DFT-HSE06 gives the barium silver phosphide BaAgP (P6₃/mmc, no. 194) a theoretical band gap of 0.79 eV.

r²SCAN+rVV10 predicts that the cobalt vanadium oxide CoV₃O₆ (R3, no. 146) has a density of 5.26 g/cm³, a cohesive energy of 6.11 eV/atom and a states at Fermi level of 0.391 per eV per atom.

DFT-PBE gives the manganese aluminum silicide Mn₂Al₃Si (C2, no. 5) a largest atomic moment of 0.72 μB, a magnetisation of 0.15 T, a size of the spin polarisation at Fermi level of 100 % and a lead of parallel spins over the best other order of 3 meV per magnetic atom.

DFT-r2SCAN gives the strontium uranium oxide SrU₂O₆ (P3₁12, no. 151) a theoretical band gap of 0.44 eV.

DFT-r2SCAN gives NiAs-type BaO (P6₃/mmc, no. 194) a density of 6.20 g/cm³, an energy above competing phases of 15 meV/atom and a cohesive energy of 5.18 eV/atom. When BaO (Fm-3m) is measured, the density is 5.992 g/cm³ and the cohesive energy is 233.3 kcal/mol, or 5.058 eV per atom (experimental atomization energy per formula unit).

PBEsol+DMFT at 600 K gives Ac2NiTcO6 (P4/mbm) (double counting: following, kelvin: 600) a magnetic ions' share of the states at the poorer edge of that gap of 43 %.

r²SCAN+U gives Cr2B2O5 (P-1) a formation energy of -2.26 eV/atom.

HSEsol predicts that the lithium tin selenide Li₂SnSe₂ (P-3m1, no. 164) has a theoretical band gap of 1.49 eV.